First-principles data

Task: estimate the r2SCAN+SOC result for Zr2Co in I4/mcm.
Answer: magnetocrystalline anisotropy constant 0.056 MJ/m³ and E_MCA 0.019 meV per magnetic atom